crystal; system; theory; remark; s-channel spin population in the atom's projector augmented-wave sphere [electrons]; on-site p spin magnetisation within the PAW radius [electrons]; d-projected spin population within the atomic PAW sphere [electrons]
a-InGaZnO4 cooled at a rate of 270 × 10¹² K/s; "In atom (neighbours O at 2.07, 2.13, 2.19, 2.20, 2.20 and 2.45 Å; nearest metal Zn at 2.93 Å; 4.3 Å from the defect) at interstitial H (charge 0; as H on metal; nearest metals Zn at 1.8 Å, Zn at 2.0 Å, In at 2.3 Å, Ga at 2.7 Å and Ga at 3.1 Å)"; HSE06 on r²SCAN geometries; "a learned potential made the glass; this form is never the stable one in HSE06"; -0.002; 0.000; 0.003